First-principles data

compound	space group	system	theory	remark	result
Ti₃CN₂	No. 164	-	DFT (PBEsol)	-	near-Fermi-level density of states (DOS, window half-width ≈ 0.4 eV) 0.359 states/eV per atom
Hf₂Ti₄C₃N₃	No. 5	point defect B_{N} (site 2 of 3), 1 out of 9	DFT (r2SCAN)	doubtful	ΔE_sub 2.78 eV